First-principles data

BLYP gives BrCaO6Rh (#149) ((0001)-plane biaxial strain: +2.4%) a volume of 13.7 Å³ per atom.
r²SCAN gives Ag2CoCu3Sn2 (#6) a lattice constant a of 4.656 Å, a lattice constant b of 4.412 Å, a lattice constant c of 5.977 Å, a density of 9.504 g/cm³, a mean distance to the nearest neighbour of 2.645 Å and a β of the conventional cell of 90.69 °.
r²SCAN predicts that Ag3Ni3Sn2 (#99) ((001)-plane biaxial strain: -3.6%) has a strain normal to the (001) plane of 7.138 %.
PET-OMat-S (machine-learned potential) predicts that W2Ru7Co (P3m1) has a lowest optical phonon at the zone centre (negative if imaginary) of 42.61 cm⁻¹.
DFT-LDA gives ordered Mg0.5Zn0.5CuO2 (#25) (ordering with Pmm2 symmetry, 100% of pairs unlike) a density of states within about 0.4 eV of the Fermi level of 0.314 states/eV per atom.
PBEsol+SOC predicts that F6IrNa2 (#162) (15 GPa) has a magnetic moment of 0.04 μB per atom.
PET-MAD-S 1.6 (machine-learned potential) gives TaNbN2 (Imm2) a formation energy of -1.37 eV per atom.
GGA-PBEsol predicts that CuZn7 (#69) has a bulk modulus of 94 GPa.